Simulation summary

Task: estimate the r2SCAN+U result for AlFeO3 (R3c).
Answer: net spin moment 0.00 μB/atom
In the lab, AlFeO3 (orthorhombic, Pna21) shows a saturation moment per atom of 0.08 μB (powder, approximate, spontaneous magnetization per Fe).

Task: estimate the rev-vdW-DF2 result for ThIBr (P63/mmc).
Answer: net spin moment 0.00 μB/atom

Task: estimate the r2SCAN+rVV10 result for Ag2CuTaTe4 (P-42m).
Answer: net spin moment 0.00 μB/atom

Task: estimate the DFT-r2SCAN result for Be3Co2Lu (P6/mmm).
Answer: net spin moment 0.00 μB/atom

Task: estimate the DFT-r2SCAN result for Heusler SnCuRh2 (Fm-3m).
Answer: net spin moment 0.00 μB/atom

Q: What does r2SCAN+rVV10 give for AgYBaTe3 (Cmcm)?
A: The net spin moment is 0.00 μB/atom.

Q: What does DFT-r2SCAN give for Li4SnS4 (Pnma)?
A: The net spin moment is 0.00 μB/atom.

Q: What does DFT-r2SCAN give for YbTiN2 (R-3m)?
A: The net spin moment is 0.00 μB/atom.

Q: What does DFT-r2SCAN give for Ca8Sb4H2O (I4/mmm)?
A: The net spin moment is 0.00 μB/atom.

Task: estimate the DFT-PBEsol result for NBT (NaBiTi2O6) (Pm).
Answer: net spin moment 0.00 μB/atom

Task: estimate the DFT-r2SCAN result for IrLi4H3 (R-3m).
Answer: net spin moment 0.02 μB/atom

Q: What does DFT-r2SCAN give for Rh2MnH (I-4m2)?
A: The net spin moment is 0.00 μB/atom.

Q: What does DFT-r2SCAN give for Zr3NaN4 (Pm-3m)?
A: The net spin moment is 0.00 μB/atom.

Task: estimate the r2SCAN+rVV10 result for HfScI6 (P-31m).
Answer: net spin moment 0.00 μB/atom

Task: estimate the DFT-r2SCAN result for BaZn2Al2 (P4/nmm).
Answer: net spin moment 0.00 μB/atom

Task: estimate the DFT-r2SCAN result for Ca4HF8 (R-3m).
Answer: net spin moment 0.00 μB/atom

Q: What does DFT-r2SCAN give for Zn2PtRh (Fm-3m)?
A: The net spin moment is 0.00 μB/atom.

Task: estimate the DFT-r2SCAN result for NbTaS8 (Cc).
Answer: net spin moment 0.00 μB/atom

Q: What does r2SCAN+rVV10 give for Hg3K2Se4 (Pbcn)?
A: The net spin moment is 0.00 μB/atom.

Task: estimate the DFT-r2SCAN result for Ni3Sn-type lanthanum trialuminide.
Answer: net spin moment 0.00 μB/atom

Task: estimate the optB86b-vdW result for SbAs3Te6 (P3m1).
Answer: net spin moment 0.00 μB/atom

Task: estimate the DFT-PBE result for Pt5Al2B (Cmmm).
Answer: net spin moment 0.00 μB/atom

Q: What does DFT-r2SCAN give for Pb3Tl (Pm-3m)?
A: The net spin moment is 0.00 μB/atom.

Q: What does DFT-r2SCAN give for Cd2Pd (P4/mmm)?
A: The net spin moment is 0.00 μB/atom.

Task: estimate the DFT-HSE06 result for Ga2ZnSiN4 (I-42m).
Answer: net spin moment 0.00 μB/atom

Task: estimate the r2SCAN+rVV10 result for BiMgNa (Cmc21).
Answer: net spin moment 0.00 μB/atom

Q: What does r2SCAN+rVV10 give for KSeCN (P-1)?
A: The net spin moment is 0.00 μB/atom.

Task: estimate the DFT-PBEsol result for CsRbCoH5 (P21/m).
Answer: net spin moment 0.00 μB/atom

Task: estimate the r2SCAN+rVV10 result for CdHgO2 (R-3m).
Answer: net spin moment 0.00 μB/atom

Q: What does DFT-r2SCAN give for LuCsO2 (Ima2)?
A: The net spin moment is 0.00 μB/atom.

Q: What does DFT-r2SCAN give for BaLi4Sb2 (P63/mmc)?
A: The net spin moment is 0.00 μB/atom.

Task: estimate the DFT-r2SCAN result for CdSrGe2O6 (C2/m).
Answer: net spin moment 0.00 μB/atom